DFT results

HfZrC2 (hafnium zirconium carbide) (space group R-3m, no. 166), substitutional germanium impurity at the carbon site, 1 out of 32 by GGA-PBEsol → substitution energy 2.86 eV
CHf3N2 (space group P2/m, no. 10), substitutional oxygen impurity at the nitrogen site (site 1 of 3), 1 out of 8 by rSCAN → electronic density of states near the Fermi level (within about 0.4 eV) 0.254 states/eV per atom
CMgPbSe (space group R3m, no. 160), neutral antisite carbon on the selenium sublattice, simulation box of 28 atoms by GGA-PBEsol → avg. 1NN radial relaxation around the defect (+ outward, − inward) -0.410 Å, maximum atomic displacement in the host lattice 0.495 Å
In4Se3S (space group P3m1), Si substituting for In (site 3 of 4), 1 in 16 by PBEsol+D3(BJ) (remark: doubtful: the moment doesn't fit the electron count, so bands are partly filled on this k-mesh) → net spin magnetisation per cell 0.775 μB, maximum site-projected spin moment 0.091 μB